Computed values

* β-Si₃N₄, Heᵢ diffusion, neutral charge state: HSE06 (remark: this method missed its lab check) migration barrier along [0 0 1] 0.00 eV
* bixbyite In₂O₃ (Ia3̄), complex formed by a F dopant on an O site and a F dopant on an O site: HSE06 association energy for (F(O)-F(O))²⁺ formed from F(O)⁺ + F(O)⁺ (isolated defects minus complex) -0.34 eV
* 1T-PtS₂, Pt interstitial, at the allowed chemical potentials that minimize its formation energy: r²SCAN+rVV10 with HSE06 band edges energy of formation for net charge 0 with the electron chemical potential at the VBM 2.62 eV, energy of formation for net charge -1 with the electron chemical potential at the VBM 3.94 eV, energy of formation for net charge -2 with the electron chemical potential at the VBM 5.40 eV
* ordered Hf₀.₈₇₅Zr₀.₁₂₅O₂ (P1̄), Hf interstitial: HSE06 (remark: further charges may be stable) ε(4+/3+) − Ev 3.31 eV, Ec − ε(4+/3+) 2.27 eV, ε(3+/2+) − Ev 3.93 eV, Ec − ε(3+/2+) 1.66 eV, ε(2+/+) − Ev 4.31 eV, Ec − ε(2+/+) 1.27 eV